crystal	case	theory	remark	result
a-Si₃N₄ slab terminated by NH₂ (4.3 nm⁻²) and NH (4.3 nm⁻²)	reaction [C5H7O2]* + HfI4 → I* + [C5H7O2]HfI3 at a full inhibitor layer of acetylacetone (enol) (bound by Hacac + NH2* → C5H7O2* + NH3; 3.4 per nm²), at a gas pressure of 10 Pa, in a 1.16 nm² simulation cell	transition-state theory on optB88-vdW//r2SCAN+rVV10	not checked against measurements; a higher saddle may lie on the way; its edge-sharing tetrahedra may be unusually reactive; one patch of a glass that a learned potential made; the slab has a lower form; with estimated vibrations	Arrhenius activation energy of the surface reaction starting from the adsorbed state at 250 °C 3.83 eV; log10 k_fwd (k_fwd in s⁻¹, adsorbed reactant) at 250 °C -23.8; decadic logarithm of the reverse reaction rate constant, k in s⁻¹, at 250 °C -15.9; lg of the reactive collision probability at the surface at 250 °C -29.1
clean Ru(0001) surface	reaction HfCpCl3 → Hf(C5H5)Cl2* + Cl* (HfCpCl3 = trichloro(cyclopentadienyl)hafnium) at a full inhibitor layer of bis(dimethylamino)dimethylsilane (bound by SiMe2(NMe2)2 → SiC6H17N2* + ½ H2; 1.9 per nm²), less one molecule per cell,, at a gas pressure of 10 Pa, in a 1.57 nm² simulation cell	transition-state theory on optB88-vdW//r2SCAN+rVV10	not checked against measurements; with estimated vibrations	Arrhenius activation energy of the surface reaction starting from the adsorbed state at 250 °C 0.19 eV; log10 k_fwd (k_fwd in s⁻¹, adsorbed reactant) at 250 °C 11.3; decadic logarithm of the reverse reaction rate constant, k in s⁻¹, at 250 °C 10.1; log10 of the gross forward rate per site in s⁻¹ at 250 °C, not corrected for the reverse reaction 4.1
amorphous SiO₂ with a methylated surface, used as a model of SiOCH, having 2.8 Si-CH₃ and 1.4 OH per square nanometer	reaction O-H* + RuCpEt(CO)2 → O-RuEt(CO)2* + CpH (RuCpEt(CO)2 = dicarbonyl(cyclopentadienyl)(ethyl)ruthenium) at a full inhibitor layer of acetic acid (bound by AcOH + OH* → C2H3O2* + H2O; 0.7 per nm²), at a gas pressure of 10 Pa, in a 1.45 nm² simulation cell	transition-state theory on HSE06-D3(BJ)//r2SCAN+rVV10	not checked against measurements; one patch of a glass that a learned potential made; the slab may have a lower form; with estimated vibrations	Arrhenius activation energy of the surface reaction starting from the adsorbed state at 250 °C 1.75 eV; log10 k_fwd (k_fwd in s⁻¹, adsorbed reactant) at 250 °C -4.5; decadic logarithm of the reverse reaction rate constant, k in s⁻¹, at 250 °C 10.5; −k_B d ln k_des/d(1/T) of the gaseous product at 250 °C 0.92 eV; log10 of the desorption rate constant of the gaseous product in s⁻¹ at 250 °C 8.7; lg of the reactive collision probability at the surface at 250 °C -18.9
clean W(110) surface	reaction Hf(NMe2)4 → C8H23HfN4* + H* (by C-H scission; Hf(NMe2)4 = tetrakis(dimethylamido)hafnium) at a full inhibitor layer of 1,2,4-triazole (bound by triazole → C2H3N3*; 2.7 per nm²), at a gas pressure of 10 Pa, in a 1.48 nm² simulation cell	transition-state theory on rev-vdW-DF2//r2SCAN+rVV10	not checked against measurements; with estimated vibrations	Arrhenius activation energy of the surface reaction starting from the adsorbed state at 250 °C 0.28 eV; log10 k_fwd (k_fwd in s⁻¹, adsorbed reactant) at 250 °C 10.4; decadic logarithm of the reverse reaction rate constant, k in s⁻¹, at 250 °C 7.7; lg of the reactive collision probability at the surface at 250 °C -1.4
bare Cu(111)	reaction HfI4 → HfI3* + I* at a full inhibitor layer of 3-hexyne (bound by hexyne → C6H9* + ½ H2; 2.7 per nm²), 1.48 nm² cell, gas at 10 Pa	transition-state theory on optB88-vdW//r2SCAN+rVV10	not checked against measurements; the inhibitors move aside, over an unknown barrier; with estimated vibrations	Arrhenius activation energy of the surface reaction starting from the adsorbed state at 250 °C 0.33 eV; log10 k_fwd (k_fwd in s⁻¹, adsorbed reactant) at 250 °C 10.0; decadic logarithm of the reverse reaction rate constant, k in s⁻¹, at 250 °C 11.5; log10 of the gross forward rate per site in s⁻¹ at 250 °C, not corrected for the reverse reaction 3.9